DFT results

Calculations on an O atom (bonded to 2 In and 2 Zn; 2.98 Å from the defect) at interstitial H (charge -1; as a hydroxyl; nearest metals Zn at 2.7 Å, In at 2.8 Å, Ga at 2.8 Å, In at 3.0 Å and Zn at 3.1 Å) in amorphous InGaZnO4 of low density (5.24 g/cm³) with LAK on r²SCAN geometries (remark: such values missed their lab check; a learned potential made the glass; metals trap two of the electrons, and in HSE06 such forms are almost never as stable as charge +1; includes a lasting rearrangement of the glass) yield an oxygen-17 quadrupolar coupling C_Q of 2.67 MHz. Calculations on an inhibitor layer of (dimethylamino)dimethyl(3,3,3-trifluoropropyl)silane (bound by SiMe2(C2H4CF3)(NMe2) + H* → SiC5H10F3* + C2H7N) on amorphous SiO2 with a methylated surface, used as a model of SiOCH, having 2.8 Si-CH3 and 1.4 OH per square nanometer (simulation cell cross-section 1.45 nm²) with r²SCAN+rVV10 (remark: this method missed its lab check on layers' densities and losses; another form might fill its gaps; one patch of a glass that a learned potential made; the slab may have a lower form) yield a ΔE per molecule added, θ = 0 → 0.7 nm⁻² of -1.22 eV and a ΔE per molecule added, θ = 0.7 → 1.4 nm⁻² of 0.22 eV. Calculations on the Mg primary knock-on atom (PKA) in cubic MgO (#225) (E_PKA = 81 eV, one run, T = 0 K, 184 atoms, CN = 6 (O), initial velocity along [-1 -0.15 0.14], 12° off the PKA→bonded neighbor vector, impact parameter b = 0.4 Å to O 2.0 Å ahead) with r²SCAN molecular dynamics yield an instantaneous KE of the primary recoil (t = 34.13 fs) of 1.18 eV, an instantaneous KE of the primary recoil (t = 52.39 fs) of 0.69 eV, an instantaneous KE of the primary recoil (t = 76.65 fs) of 0.49 eV, an instantaneous KE of the primary recoil (t = 114.34 fs) of 1.62 eV, an instantaneous KE of the primary recoil (t = 173.14 fs) of 0.05 eV and an instantaneous KE of the primary recoil (t = 257.46 fs) of 0.06 eV. Calculations on SF4 adsorbed on fluorinated monoclinic HfO2(-111), with 18.3 F per nm² (coverage 0.76 per nm², intact) with RPBE-D3//r²SCAN+rVV10 (remark: not checked against measurements; partly dissociated, with a bond stretched by over 18%; the surface is metastable, as it has a lower form; at best metastable, as a reacted form is lower in r2SCAN+rVV10; a bond of the surface opens) yield an Ead (negative values indicate attraction to the surface) of -0.39 eV. With RPBE//rev-vdW-DF2, we obtain for the elementary step CH3CH(CH3)CH3* + * → CH3C(CH3)CH3* + H* on Ru(0001) an Ea,app (from the gas-phase reactant) of 1.52 eV. With LAK + Landauer transport, we obtain for P at the Σ11 (113)[1-10] STGB in fcc Ir (occupying Ir lattice sites, 8.16 solutes per nm²) (remark: the same calculation in r2SCAN missed its lab check on pure metals' clean boundaries; the solute changed the boundary's structure; may not be converged) a RA_doped − RA_clean of 0.39 fΩ m², a specific resistance of 0.689 fΩ m², an average probability of electron reflection of 58.0 % and a G/A (Landauer) of 0.8428 ×10¹⁵ S/m². With PW6B95-D3(BJ)//ωB97X-D3(BJ), we obtain for the product complex of the gas-phase reaction HCl + Si(OH)3(Si(OH)3) → SiH(OH)3 + SiCl(OH)3 (singlet; second reactant: a molecular model of an oxygen vacancy, which is an Si-Si bond; surface modeled: silica) (remark: not checked against measurements) a relative enthalpy ΔH at 298 K (isolated reactants taken as zero) of -159.3 kJ mol⁻¹. With PBEsol on r²SCAN geometries, we obtain for amorphous Ta4N5 with one Ta atom replaced by Ag (sample mean, one value per site) (remark: not checked against measurements; a learned potential made the glass; some hops differ from the host atom's; only 1 site gave a value; sites were chosen for an easy hop of the host's atom) a relative activation energy for vacancy hopping vs Ta (barrier difference less binding) of 0.62 eV.